r2SCAN predicts that Ti6IrBi (Pm-3) has a computed band gap with spin-orbit coupling of 0.00 eV. r2SCAN+U gives Ce6OsBr10 (P-1) a hole mass (at 8° from c) of 8.9 m_e and a hole mass (at 17° from [1−10]) of 20 m_e. r2SCAN gives Hg2VO3(AsO4) (Cm) a volume of 14.5 Å³/atom. r2SCAN predicts that BaZn(SO4)2 (P-3) has a shear modulus of 32.0 GPa, a Young's modulus of 77.9 GPa, a Poisson ratio of 0.22, a density of 4.10 g/cm³, a hydrostatic bulk modulus of 46.0 GPa and a universal anisotropy index of 0.16. r2SCAN+U shifted to the HSE06 gap predicts that VO2(M2) (C2/m) has a computed onset above band gap of 0.33 eV, an onset of direct absorption at 10 per μm of 2.50 eV, a direct absorption at 589 nm of 0.00 per μm and an efficiency of an ideal solar cell 0.5 μm thick by direct absorption of 15.4 %. r2SCAN+U predicts that Fe2V4O13 (P21/c) has a bulk over shear modulus of 1.51, a longitudinal sound speed of 5.13 km/s, a transverse sound speed of 3.04 km/s, a mean sound speed of 3.37 km/s, a Debye temperature of 409 K and a minimum lattice thermal conductivity of 1.0 W/(m K). r2SCAN predicts that LiTlCrO4 (P63) has a formation energy of -1.84 eV/atom. r2SCAN+rVV10 predicts that Ba5GaAt5 (C2/m) has a nearest neighbours (Ba–Ga) of 3.24 Å and a nearest neighbours (Ba–At) of 3.57 Å.